| compound | space group | system | method | result |
|---|---|---|---|---|
| Na2AgCl3 | Immm | +2% biaxial strain in the (001) plane | PET-OMat-S+D3(BJ) (machine-learned potential) | volume 22 Å³ per atom |
| rock-salt GaTe | Fm-3m | -3% uniaxial strain along [111] | PET-OMat-S (machine-learned potential) | energy relative to the unstrained cell 3.981 meV/atom; uniaxial stress, positive in tension -1.524 GPa |
| ThCaRb2O4 | #10 | under biaxial strain of +3.6% in the (010) plane | r²SCAN | longest distance from Th to its first shell of neighbours 2.385 Å; strain normal to the (010) plane -1.592 % |
| AlBN2 | #160 | pressure: 6 GPa | LAK | volume 8 Å³ per atom |
| Sc2O3 | #194 | - | r²SCAN | lowest optical phonon at the zone centre (negative if imaginary) 103.4 cm⁻¹ |
| ScZr | #51 | 1:1 superlattice | r²SCAN | volume 24 Å³ per atom |
| Tl3BiSe3 | R3m | - | PET-OMAD-S (machine-learned potential) | energy of formation -0.3 eV per atom |
| AlInTe3 | #12 | - | PET-MAD-S 1.6+D3(BJ) (machine-learned potential) | volume 33 Å³ per atom |